First-principles data

| crystal | system | functional | remark | result |
|---|---|---|---|---|
| non-crystalline In–Ga–Zn oxide with [In]:[Ga]:[Zn] = 2:1:2 | O atom (bonded to 2 In, 1 Ga and 1 Zn; 3.32 Å from the defect) at an O vacancy (charge 0; the missing O was bonded to 3 In and 1 Zn; nearest metals In at 1.7 Å, Zn at 1.8 Å, In at 2.1 Å, In at 2.6 Å and Zn at 3.5 Å) | HSE06 on r²SCAN geometries | such values missed their lab check; a learned potential made the glass | quadrupole coupling C_Q of ¹⁷O -3.64 MHz |
| excess fluorine atom in a-Al60Ti40 | in one cell, at the highest saddle of the easiest endless path, with nearby atoms Al 1.84, Ti 2.12, Al 2.20 Å away | r²SCAN | a learned potential made the glass | imaginary vibrational frequency of F in the fixed host (lowest of three modes) 166 cm⁻¹; vibrational frequency of F in the fixed host (middle of three modes) 183 cm⁻¹; vibrational frequency of F in the fixed host (highest of three modes) 355 cm⁻¹ |